Fe-Pt-Al compound FePtAl [P63/mmc, No. 194] by r2SCAN => volume per atom 14.0 Å³ per atom
chromium vanadium tungsten nitride (CrV2WN4) [P3m1, No. 156], P3m1 order with 14% unlike pairs by SCAN (remark: doubtful: it includes the strain energy of another functional's geometry) => formation energy -0.88 eV atom⁻¹
Ca-Au-Al compound Ca2Au5Al2 [P4/mmm, No. 123] by HSE06 (remark: doubtful: it includes the strain energy of another functional's geometry) => formation energy -0.57 eV atom⁻¹
silver aluminum selenide (AgAlSe2) [Cm, No. 8] by mBEEF => average DOS within approximately ±0.4 eV of the Fermi level 0.114 states/eV per atom
Er-Zr-Co compound ErZrCo2 [Fm-3m, No. 225], +3% biaxial strain in the (110) plane by PBEsol => D_calc 9.365 g/cc, average nearest-neighbor distance ⟨d_NN⟩ 2.728 Å, shortest bond length from Co to its first coordination sphere 2.719 Å, maximum first-shell bond length around cobalt 2.860 Å, perpendicular strain ε_⊥ along the (110) normal -2.930 %
hafnium tantalum cobalt silicide (HfTaCoSi2) [I-4m2, No. 119] by SevenNet-0 (machine-learned potential) => elastic tensor component C11 173.3 GPa, elastic tensor component C12 253.9 GPa, elastic tensor component C13 163.0 GPa, elastic tensor component C33 304.5 GPa, elastic tensor component C44 48.78 GPa
AlGaSSe2 [P1, No. 1] by r2SCAN => formation energy -0.88 eV atom⁻¹
ordered Ta0.5Nb0.5CrMo [Imm2, No. 44] by PBEsol => calculated E_g 0.00 eV
hafnium tantalum silicide (HfTaSi) [P-62m, No. 189] by PET-OMat-S (machine-learned potential) => formation energy -0.62 eV atom⁻¹
Mg-Ir-Sn compound MgIr2Sn2 [P4/nmm, No. 129] by SevenNet-l3i5 (machine-learned potential) => formation energy -0.16 eV atom⁻¹
Mg-Pd-Cu compound Mg4Pd3Cu [R-3m, No. 166] by PBEsol => volume per atom 15.5 Å³ per atom
calcium carbide (CaC2) [P-1, No. 2], started as P-1 (form 1) by PBEsol => calculated E_g 1.30 eV